La2NiZn (space group No. 38) by r²SCAN (remark: without LO-TO splitting) => highest zone-center phonon 173 cm⁻¹
Sn7Sb (space group I-42m), on the lattice of Sn7Ge by PBEsol (remark: without LO-TO splitting) => highest zone-center phonon 154 cm⁻¹